Calculated properties

When Sr substituting for Na in NaBC in P63/mmc (7.14% Sr) is calculated with SCAN (remark: doubtful), the total magnetic moment per cell is 0.049 μ_B and the maximum site-projected spin moment is 0.006 μ_B.
We ran PBEsol+SOC on a vanadium atom occupying a titanium lattice site in tetragonal PbTiO3 in #99 (25% V substitution) and found that its total magnetic moment per cell is 0.994 μ_B, its maximum site-projected spin moment is 0.889 μ_B and its maximum absolute m_orb over all atomic sites is 0.043 μ_B.
When the point defect N_{O} (next to 1 Mg and 3 Sn) in MgSnO2 in #40 (1 out of 16) is calculated with optPBE-vdW, the total magnetic moment per cell is 1 μ_B and the maximum site-projected spin moment is 0.208 μ_B.
When the neutral point defect Li_{i} in RaSnF6 in #148 (cell size N_atoms = 24) is calculated with r2SCAN+D3(BJ), the total magnetic moment per cell is 1 μ_B and the maximum site-projected spin moment is 0.242 μ_B.
We ran GGA-PBEsol on W substituting for Al in YAlO3 in Pnma (1 in 8) and found that its total magnetic moment per cell is 3 μ_B.
When the point defect Nb_{Cu} (site 2 of 2) in Cu2ZnGeTe4 in #82 (1 out of 8) is calculated with DFT-LDA (remark: doubtful: the moment doesn't fit the electron count, so bands are partly filled on this k-mesh), the total magnetic moment per cell is 0.672 μ_B and the maximum site-projected spin moment is 0.432 μ_B.
When the point defect Nb_{Sb} (6-fold site) in Sb4Te3 in #166 (1 out of 28) is calculated with HSE (remark: doubtful), the total magnetic moment per cell is 4 μ_B.
We ran GGA-PBEsol on a neutral Mn vacancy (site 2 of 2) in Mn3O4 in I41/a (28-atom cell) and found that its total magnetic moment per cell is 5 μ_B and its maximum site-projected spin moment is 3.595 μ_B.
We ran DFT-LDA on the point defect Sb_{Hg} in Ag2HgSiS4 in #31 (1 out of 4) and found that its total magnetic moment per cell is 1 μ_B and its maximum site-projected spin moment is 0.604 μ_B.
We ran r²SCAN on the neutral point defect Vac_{Te} in CsLaTe2 in #194 (cell size N_atoms = 32) (remark: doubtful: the moment doesn't fit the electron count, so bands are partly filled on this k-mesh) and found that its total magnetic moment per cell is 1.331 μ_B and its maximum site-projected spin moment is 0.110 μ_B.
When the neutral point defect H_{i} in AgBiW2O8 in #12 (cell size N_atoms = 24) is calculated with r²SCAN, the total magnetic moment per cell is 1 μ_B.
We ran HSE on Mo substituting for Al (12-fold site) in Fe5Al8 in I-43m (1 in 16) (remark: doubtful) and found that its total magnetic moment per cell is 22.28 μ_B.
We ran r2SCAN+rVV10 on the neutral point defect Se_{Mo} in ordered W0.5Mo0.5Se2 in #160 (cell size N_atoms = 24) (remark: doubtful: the moment doesn't fit the electron count, so bands are partly filled on this k-mesh) and found that its total magnetic moment per cell is 0.625 μ_B and its maximum site-projected spin moment is 0.360 μ_B.
We ran r2SCAN+D3(BJ)-ATM on the point defect N_{O} (site 1 of 4) in ordered Mg0.25Zn0.75O in #26 (6.25% N substitution) and found that its total magnetic moment per cell is 1 μ_B and its maximum site-projected spin moment is 0.636 μ_B.
When the point defect Nb_{Se} (site 2 of 2) in ε-InSe in #187 (1 out of 16) is calculated with HSE (remark: doubtful), the total magnetic moment per cell is 1 μ_B and the maximum site-projected spin moment is 0.821 μ_B.
When the neutral point defect Vac_{In} (site 6 of 6) in ordered In0.75Al0.25P0.625Sb0.375 in #6 (cell size N_atoms = 32) is calculated with GGA-PBEsol (remark: doubtful: the moment doesn't fit the electron count, so bands are partly filled on this k-mesh), the total magnetic moment per cell is 0.771 μ_B and the maximum site-projected spin moment is 0.123 μ_B.
When the neutral point defect Vac_{Sc} in Sc3IrO6 in #148 (cell size N_atoms = 40) is calculated with DFT-LDA, the total magnetic moment per cell is 3 μ_B and the maximum site-projected spin moment is 0.551 μ_B.
When the point defect Se_{Cl} in Cs2AgAuCl2Br4 in #139 (1 out of 8) is calculated with AM05, the total magnetic moment per cell is 1 μ_B and the maximum site-projected spin moment is 0.917 μ_B.
We ran vdW-DF-C09 on the neutral point defect Ag_{As} (site 1 of 2) in Ba8AgAs5 in #82 (cell size N_atoms = 28) (remark: doubtful: the moment doesn't fit the electron count, so bands are partly filled on this k-mesh) and found that its total magnetic moment per cell is 0.914 μ_B and its maximum site-projected spin moment is 0.077 μ_B.
We ran AM05 on the point defect B_{C} in BaZnCO3F2 in #176 (25% B substitution) and found that its total magnetic moment per cell is 0.997 μ_B and its maximum site-projected spin moment is 0.269 μ_B.
When Ga substituting for Ge in Cu2FeGeSe4 in Fmm2 (1 in 4) is calculated with HSE12s, the total magnetic moment per cell is 0.039 μ_B and the maximum site-projected spin moment is 3.548 μ_B.
When Ir substituting for Sr (9-fold site) in Ruddlesden–Popper Sr3Ti2O7 in I4/mmm (1 in 12) is calculated with r2SCAN+rVV10, the total magnetic moment per cell is 1 μ_B and the maximum site-projected spin moment is 0.540 μ_B.
When the point defect Te_{I} (6-fold site) in AgHgSI in #51 (1 out of 8) is calculated with r²SCAN, the total magnetic moment per cell is 0.999 μ_B and the maximum site-projected spin moment is 0.297 μ_B.
We ran N12 on Se substituting for Cl in CsMgTlCl6 in P312 (1 in 18) and found that its total magnetic moment per cell is 1 μ_B and its maximum site-projected spin moment is 0.547 μ_B.
We ran r2SCAN+D3(BJ)-ATM on the neutral point defect Vac_{Re} in Rb2ReCl6 in #225 (cell size N_atoms = 36) (remark: not the ground state) and found that its total magnetic moment per cell is 5 μ_B and its maximum site-projected spin moment is 1.544 μ_B.
We ran GGA-PBEsol on Sb substituting for S in CsHS in I4/m (1 in 8) and found that its total magnetic moment per cell is 1 μ_B and its maximum site-projected spin moment is 0.294 μ_B.
When Te substituting for Br in NaIBr2 in P63/mmc (1 in 16) is calculated with EV93, the total magnetic moment per cell is 1.009 μ_B and the maximum site-projected spin moment is 0.321 μ_B.
When P substituting for O (2-fold site) in In2Ti2O7 in C2/m (1 in 21) is calculated with SOGGA11, the total magnetic moment per cell is 1 μ_B and the maximum site-projected spin moment is 0.325 μ_B.
We ran r²SCAN on the neutral point defect Vac_{P} in ordered GaP0.25As0.75 in #115 (cell size N_atoms = 32) (remark: doubtful) and found that its total magnetic moment per cell is 0.333 μ_B and its maximum site-projected spin moment is 0.041 μ_B.
We ran r²SCAN on the point defect Co_{Ge} in Zr3GeO8 in #121 (1 out of 4) and found that its total magnetic moment per cell is 5 μ_B and its maximum site-projected spin moment is 3.154 μ_B.
We ran TASK on the point defect Bi_{Mo} (site 2 of 3) in Mo3S5Se in #156 (1 out of 12) (remark: doubtful) and found that its total magnetic moment per cell is 0.134 μ_B and its maximum site-projected spin moment is 0.040 μ_B.
We ran LAK on the point defect Zr_{Ta} in K3Ta2BiO9 in #164 (1 out of 4) (remark: doubtful) and found that its total magnetic moment per cell is 0.967 μ_B.